PBEsol gives a free-standing 2D crystal of In4TeSeS2 (remark: doubtful) an electron affinity of 4.58 eV. LDA gives a free-standing 2D crystal of Al2SeS an electron affinity of 4.11 eV.